| crystal | symmetry | case | functional | intrinsic electron–polar-phonon scattering rate at 900 K [per ps] | AMSET thermopower at n = 10¹⁹ cm⁻³ and T = 900 K [uV/K] |
|---|---|---|---|---|---|
| Se2S | P21/c | temperature: 900, bands: hse06, carriers: electrons, doping: 19 | AMSET without the carriers' screening of phonons (r2SCAN's bands fitted to HSE06's, with spin-orbit coupling) | 52.3 | -441 |
| InAuSiTe₄ | I4̄ | temperature: 900, bands: hse06, carriers: electrons, doping: 19 | AMSET without the carriers' screening of phonons (r2SCAN's bands fitted to HSE06's, with spin-orbit coupling) | 87.1 | -398 |